DFT results

Formula, System, Theory, Remark, Quadrupole coupling C_Q of ¹¹⁵In [MHz], Field-gradient asymmetry η
low-density amorphous InGaZnO4 (5.53 g/cm³), "In atom (bonded to 5 O at 2.04 to 2.29 Å), quenched structure 2, no defects", r²SCAN, "such values missed their lab check, which had only other elements; a learned potential made the glass", 373, 0.66